HSE06 on r2SCAN geometries gives a metal with a share of the trapped electrons at interstitial H (charge -1; with two electrons trapped on metals) in amorphous InGaZnO4 of low density (4.75 g/cm³) (remark: such values missed their lab check, which had only other elements; a learned potential made the glass; some sites may ionize in a larger cell; some sites include a lasting rearrangement of the glass; most sites are probably less stable than at charge +1) an absolute value of C_Q(¹¹⁵In), averaged over 32 In-occupied sites of 333 MHz, a ¹¹⁵In quadrupole coupling e²qQ/h (C_Q), smallest magnitude among 32 sites occupied by In of 165 MHz, an unsigned quadrupolar coupling C_Q of the ¹¹⁵In nucleus, greatest value among 32 sites where the species is In of 518 MHz, a 1σ dispersion in the magnitude of C_Q (e²qQ/h) for ¹¹⁵In over 32 indium sites of 87 MHz, a site-averaged magnitude of C_Q for ¹¹⁵In coordinated to 2 O (6 sites) of 381 MHz and a site-averaged magnitude of C_Q for ¹¹⁵In coordinated to 3 O (17 sites) of 343 MHz.